GaIr2O6 (space group Cmmm, No. 65)
functional: DFT (r2SCAN)
crystal density: 9.70 g cm⁻³
decomposition energy (negative if stable): 16 meV atom⁻¹
cohesive energy (E_coh): 4.99 eV/atom
N(E_F): 0.25 per eV per atom

BiSb2AsO6 (space group P-1, No. 2)
functional: DFT (r2SCAN)
enthalpy of formation: -1.3 eV/atom

MgZnTeSe (space group R3m, No. 160)
functional: hybrid DFT (HSE06)
V/N: 28 Å^3/atom

SrCa(CO3)2 (space group R-3, No. 148), (10-14) surface
functional: DFT (r2SCAN)
E_vac − E_VBM: 5.9 eV

La3BiN (space group P63/mmc)
functional: r²SCAN+rVV10
remark: the magnetic order is undecided
magnetic moment per atom: 0.1 Bohr magnetons per atom

La2Tm3Ru2 (space group P-1)
functional: DFT (r2SCAN)
enthalpy of formation: -0.4 eV/atom

Ba2Ca13Pt6In3 (space group C2/m)
functional: DFT (r2SCAN)
magnetic moment per atom: 0.0 Bohr magnetons per atom

La3Ge2 (space group R-3)
functional: DFT (r2SCAN)
remark: the magnetic order is undecided
magnetic moment per atom: 0.2 Bohr magnetons per atom

YWN3 (space group Pnma, No. 62)
functional: hybrid DFT (HSE06)
enthalpy of formation: -1.1 eV/atom

HfTaCuGe3Se (space group P4/nmm, No. 129)
functional: DFT (r2SCAN)
magnetic moment per atom: 0.0 Bohr magnetons per atom

LiUO3 (space group R3c, No. 161)
functional: DFT (r2SCAN)
B_0: 93 GPa

SrMgTe2 (space group R-3m, No. 166)
functional: DFT (r2SCAN)
electronic contribution to the dielectric constant from r2SCAN: 6.35